We ran revTPSS on MnCd (space group Pm-3m, cubic) and found that its calculated band gap E_g is 0.00 eV.
When CoPd2NiGe4 (space group Pm, monoclinic) is calculated with DFT (r2SCAN), the calculated band gap E_g is 0.00 eV.
We ran DFT (r2SCAN) on RbKCa2F6 (space group Fm-3m) and found that its calculated band gap E_g is 7.23 eV.
We ran DFT-PBEsol on CsRbI2 (space group P4/mmm, tetragonal) and found that its calculated band gap E_g is 3.45 eV.
We ran DFT (LDA) on MnNi2Ge2 (space group Cmcm, orthorhombic) ((100) biaxial strain, ε = -2%) (remark: doubtful) and found that its calculated band gap E_g is 0.00 eV.
When Cs2GeCl3I3 (space group R3m, rhombohedral) is calculated with DFT-PBEsol, the calculated band gap E_g is 0.26 eV.
When SrCaHf2O6 (space group Fm-3m, cubic) (at the lattice parameters of SrCaTi2O6) is calculated with SCAN, the calculated band gap E_g is 4.48 eV.
When Sr2Zr2OSe5 (space group Amm2, orthorhombic) is calculated with DFT-PBE, the calculated band gap E_g is 0.35 eV.
We ran PBEsol+D3 on HgZn3S2Te2 (space group P3m1, trigonal) (-3% equibiaxial strain in (0001), other strain components zero) (remark: doubtful: the gap is so narrow that the bands may be crossed or inverted) and found that its calculated band gap E_g is 0.11 eV.
We ran BLYP on Si2GeO6 (space group C222, orthorhombic) ((001) biaxial strain, ε = -0.8%) and found that its calculated band gap E_g is 4.72 eV.
We ran r²SCAN0 on Cd2MgSe3 (space group P3m1) (+4.5% uniaxial strain along [1-100], other dimensions held) and found that its calculated band gap E_g is 2.79 eV.
Experiment gives HfO2 (phase not stated) a band gap of 5.9 eV. We ran GLLB-SC on rutile HfO2 and found that its calculated band gap E_g is 7.09 eV.